Calculated properties

[SOGGA11] Ti4Cu2AlPt3 (Amm2) (remark: doubtful: it includes the strain energy of another functional's geometry): energy of mixing from Ti2CuAl2 and Ti2CuPt2 in the I4mm structure = -51.04 meV/atom